DFT results

Calculations on tetragonal CoNiAl$_{2}$ in No. 123 with SevenNet-l3i5 (machine-learned potential) yield a cell volume per atom of 12 Å³ per atom. With DFT-LDA, we obtain for a thin film exposing the (0001) face of LiNbO$_{3}$ (lithium metaniobate) (thickness of about 9 Å, with substitution of the outermost Li by Na) an electron affinity of 1.2 eV. With DFT (PBE), we obtain for cubic Na$_{7}$LiO$_{4}$ in No. 215 an effective mass of electrons of 0.34 mₑ. Calculations on the (100) surface of Pb3Sn2SeTe4 in I4mm (8.9 Å film) with r2SCAN meta-GGA yield an electron affinity of 4.0 eV.